Calculations on monoclinic PbCl2 (P2_1/m) (biaxially strained by +1.5% in the (100) plane, cell otherwise fixed) with r²SCAN yield a ΔE vs. the undeformed cell of 2.225 meV atom⁻¹ and an avg. in-plane stress (+ = tension) of 0.766 GPa.
Calculations on triclinic CaBr3 (P-1) with r2SCAN+SOC yield a volume per atom of 33 Å^3/atom.
With GGA-PBEsol, we obtain for NiO (R-3m) (-3% uniaxial strain along [1-100], other dimensions held) a total magnetic moment per atom of 0.0 μ_B/atom.
With GGA-PBEsol, we obtain for tetragonal SrAuSi (I-4m2) an in-plane ρ_0 × λ (⊥ c) of 21.84 10⁻¹⁶ Ω m², a ρ_0λ along c of 24.06 10⁻¹⁶ Ω m², a Poisson's ratio (Voigt–Reuss–Hill average) of 0.313, a longitudinal sound speed in the polycrystalline material of 3.823 km s⁻¹, a transverse acoustic velocity v_T in polycrystalline form of 1.994 km s⁻¹ and a Θ_D (elastic) of 231.4 K.